Calculated properties

Compound & Space group & System & Method & Remark & Result \\
\hline
β-Si$_{3}$N$_{4}$ & P6$_{3}$/m & Si–vacancy complex (SiN–VN), on N bonded to 3 Si at 1.73 Å on average and N bonded to 3 Si at 1.74 Å on average, magnetization 0 μB per cell at charge 0 and 1 μB per cell at charge -1, not the lowest-energy form at charge -1 & HSE06 hybrid DFT & one charge is never the lowest (negative U); such values missed their lab check & ΔE$_{rel}$ at q = 0, initial geometry q = -1 0.75 eV; dimensionless Huang–Rhys coupling constant S for the defect relaxing in charge state 0 from its charge -1 geometry 15; effective phonon energy ħΩ in charge state 0, along the 0/-1 configuration coordinate 41 meV; ΔE$_{rel}$ at q = -1, initial geometry q = 0 0.74 eV; dimensionless Huang–Rhys coupling constant S for the defect relaxing in charge state -1 from its charge 0 geometry 15; effective phonon energy ħΩ in charge state -1, along the 0/-1 configuration coordinate 41 meV \\
wurtzite GaN & P6$_{3}$mc & Cd–vacancy complex (CdGa–VN), μ$_{tot}$(q = +1) = 1 μB, μ$_{tot}$(q = 0) = 0 μB & r2SCAN meta-GGA & one charge is never the lowest (negative U); from an extrapolated curve; such values missed their lab check & ΔE$_{rel}$ at q = +1, initial geometry q = 0 0.51 eV; dimensionless Huang–Rhys coupling constant S for the defect relaxing in charge state +1 from its charge 0 geometry 21 \\